Simulation summary

formula & space group & system & theory & remark & result \\
\hline
180° domain wall on the (100) plane of Pca2_1 Hf0.5Zr0.5O2 & - & with the tetragonal pattern reversed and the polar layers in register, cations ordered in planes that alternate along a & HSE06 on r²SCAN+rVV10 geometries & not checked against measurements & domain wall formation energy per unit area 294.8 mJ/m²; barrier for the whole wall to move one step with oxygen crossing the cation plane 48.7 mJ/m² \\
amorphous In-Ga-Zn oxide (In:Ga:Zn = 1:3:2) & - & O atom (bonded to 2 Ga and 1 Zn; 2.53 Å from the defect) at an O vacancy holding one H (charge -1; as H on metal; the missing O was bonded to 3 Ga; nearest metals Ga at 1.6 Å, Ga at 1.8 Å, Ga at 2.1 Å, Ga at 3.4 Å and Ga at 3.6 Å) & DFT-r2SCAN & not checked against measurements; a learned potential made the glass; metals trap two of the electrons, and in HSE06 such forms are almost never as stable as charge +1; without the cell's charged background, about 0.2 eV higher per unit of positive charge; with the core hole its sign may differ & initial-state contribution to the O 1s binding energy shift from the average over O atoms in the defect-free film 0.16 eV; initial-state O 1s core-level binding energy shift relative to the same atom in the defect-free structure -0.19 eV \\
clean Ni(100) surface after uptake of 4.2 N atoms/nm² & - & cell area 0.96 nm² & r²SCAN+rVV10 & from a provisional projection; its electronic state is in doubt & mean ICOHP of the intact Ni–Ni back bonds before modification, for surface Ni bonded to 1 N of the added atoms -1.15 eV; mean ICOHP per intact Ni–Ni back bond in the modified surface, surface Ni carrying 1 added N -0.98 eV \\
bare Cu(111) versus methylated amorphous SiO2 (a model of SiOCH), with 2.8 Si-CH3 and 1.4 OH per nm² & - & initial uptake of HfCl4 after the inhibitor butylphosphonic acid (100 Pa; a full layer wherever it stays), at 10 Pa precursor & transition-state theory on optB88-vdW//r²SCAN+rVV10 (no better than guessing on published processes) & r2SCAN+rVV10 missed its lab check on sticking probabilities; first steps on ideal surfaces, not a film's selectivity; one patch of a glass that a learned potential made; the limits are for a further step that takes 1 s or no time; the slab may have a lower form; this approach missed its lab check on selectivity; uptake on Cu(111) is rough & lower limit of log10 of the uptake-rate ratio Cu(111)/SiOCH at 150 °C -17.3; lower limit of log10 of the uptake-rate ratio Cu(111)/SiOCH at 250 °C -17.3; lower limit of log10 of the uptake-rate ratio Cu(111)/SiOCH at 350 °C -17.2; upper limit of the log10 uptake-rate ratio Cu(111)/SiOCH at 150 °C -11.5; upper limit of the log10 uptake-rate ratio Cu(111)/SiOCH at 250 °C -10.0; upper limit of the log10 uptake-rate ratio Cu(111)/SiOCH at 350 °C -9.0 \\
Al & Fm-3m & freestanding 0.87-nm-diameter nanowire oriented along the [100] direction, 15 atoms per unit cell & RPBE on rescaled r²SCAN geometries & - & density of states at the Fermi level 0.528 states/(eV atom) \\
quartz (SiO2) & P3221 & carbon–carbon defect pair (C(O)–C(O)), defect charge +1, electron spin 1/2, point symmetry ~C1 & DFT-HSE06 & this charge is never the stable one & spin population summed over all C atoms 0.56 electrons; spin population summed over all O atoms 0.15 electrons; spin population summed over all Si atoms 0.29 electrons \\
amorphous HfAl2O5 & - & one He atom, at one cell's lowest site, centred 2.44 Å from the nearest atom of the undisturbed glass, closest contact He to O 2.51 Å & rev-vdW-DF2 on r²SCAN+rVV10 geometries & not checked against measurements; a learned potential made the glass & E_sol (vs. free gas, < 0 if bound) 0.19 eV \\
Si_3≡Si• defect near the interface of SiO2 on Si-strained Si0.75Ge0.25(001) & - & 0.8 Å into the Si0.75Ge0.25 from interface 2, total charge +1, reaction: Si-H + H on an anion → bare Si + H2 & DFT-r2SCAN & one path at one site in one model; the H2 is bound to the site; the reactants have a lower arrangement; the same calculation in HSE06 missed its lab check & energy of the initial structure minus the summed energies of a lone neutral dangling bond, a gas-phase H2 molecule and a hole at the Si0.75Ge0.25 VB maximum 0.67 eV \\
gaseous Ta(O)H(OiPr)2 & - & name: hydridodiisopropoxooxotantalum & ωB97M-V//ωB97X-D3(BJ) & - & energy change of the cation on relaxation from the neutral geometry (with rearrangement) -3.32 eV \\
CH2N_ads on molybdenum (110) & - & - & rev-vdW-DF2 & - & Bader charge on the adsorbate (net) -0.99 e; work function change upon adsorption at one adsorbate per 1.12 nm² -0.17 eV; highest harmonic wavenumber of the adsorbate 3054 cm-1 \\
5-fold site of α-AlF3(01-12) & - & reaction Al* + 3 F* + 2 C2H6(g) → Al vacancy + AlF(C2H5)2(g) + 2 HF(g) at a top Al atom (originally bonded to 5 F), cell area 1.92 nm² & ωB97M-V//r²SCAN+rVV10 & r2SCAN+rVV10 missed its lab check on which materials etch & overall energy of reaction per atom etched 9.34 eV \\
Cu2O(100) with 5.6 bridging OH per nm² (a model of copper's native oxide) & - & bis(dimethylamino)dimethylsilane adsorbed, 1.43 nm² cell & transition-state theory on rev-vdW-DF2//r²SCAN+rVV10 & not checked against measurements & Ea(molecular desorption, 250 °C) in the Arrhenius rate law 0.77 eV; log10[k_des,mol (s⁻¹)] at 150 °C 10.1; log10[k_des,mol (s⁻¹)] at 250 °C 11.9; log10[k_des,mol (s⁻¹)] at 350 °C 13.1 \\